According to r2SCAN meta-GGA, a neutral Ge-on-Sn antisite (site 2 of 3) in Sn3Ge3Se5Te (P3m1) (36-atom cell, from the pure elements) has a ΔEf of 0.44 eV. According to HSE03, neutral Al on the Ti site (Al_Ti) in hexagonal Al3NiIr2Ti3 (P-62m) (27 atoms/cell) (remark: doubtful: the average over energy may be far from the value at the Fermi level itself, and can even change the other way) has an average DOS within approximately ±0.4 eV of the Fermi level of 0.304 states/eV per atom.